Computed values

- hcp elemental cadmium(0001) slab, t_film = 15.9 Å: DFT (PBE) surface energy per unit area 0.2 J/m2 [experimental value: Cd (phase not stated): mean surface energy = 0.675 J/m² (563 to 573 K)]
- ZnMgTe2(11-20) slab (space group R3m), t_film = 8.8 Å: MS2 ionization potential (IP) 5.7 eV
- In2TeSe (space group R3m), sheet, 3 layers: PW91 (remark: doubtful) ionization potential (IP) 4.9 eV
- cadmium monosulfide(10-10) slab (space group P6_3mc), t_film = 7.3 Å: HSE06 hybrid DFT electron affinity χ 4.1 eV [experimental value: CdS (wurtzite, P63mc): electron affinity = 4.73 eV]
- NiCoHfSi2(100) slab (space group I-4m2), t_film = 7.5 Å: vdW-DF-cx surface energy per unit area 2.8 J/m2
- GaIn3Se3S (space group P3m1), neutral point defect V_Ga, supercell of 32 atoms: r2SCAN+D3(BJ) mean outward NN displacement Δr around the defect -0.525 Å, maximum host-atom displacement 1.141 Å
- InAlSc3N5 (space group Cm): DFT (PBEsol) calculated density 5.263 g/cm^3, ⟨dNN⟩ 2.158 Å, unit-cell edge length a 10.32 Å, cell length b 3.150 Å, lattice constant c 7.709 Å, interaxial angle β in the conventional cell 119.2 °
- Mo2Fe(11-20) slab (space group P-3m1), t_film = 10.9 Å: DFT (PBE) magnetization M 0.8 μ_B/atom
- W3NbC4(100) slab (space group Imm2), t_film = 7.4 Å: PET-OMat-S (machine-learned potential) surface energy per unit area 3.3 J/m2
- SnGeSSe(11-20) slab (space group R3m), t_film = 6.0 Å: r2SCAN meta-GGA surface energy per unit area 0.3 J/m2
- Al2CTe (space group R3m), neutral point defect V_C, 28 atoms per supercell, pure elements as reference: r2SCAN meta-GGA (remark: doubtful: it includes the strain energy of another functional's geometry) E_form 1.2 eV
- Cd2Zn2S3Se (space group P3m1), neutral Cd vacancy (site 2 of 2), 32-atom cell: DFT (PBEsol) (remark: doubtful: the moment doesn't fit the electron count, so bands are partly filled on this k-mesh) net spin magnetic moment per cell 0.783 Bohr magnetons, maximum local spin moment 0.088 Bohr magnetons
- MoSSe (space group P-3m1), sheet, 5 layers: SCAN (remark: doubtful) electron affinity χ 4.0 eV
- lithium metahafnate(100) slab (space group C2/m), t_film = 4.7 Å: DFT-LDA ionization potential (IP) 6.1 eV
- Zn5Hg3S8 (space group Pm): DFT-LDA atomic volume 21 A^3/atom
- Hf2Zr3Al (space group R32), Nb substituting for Hf, 1 in 8: DFT (PBE) electronic density of states near the Fermi level (within about 0.4 eV) 0.908 states/eV per atom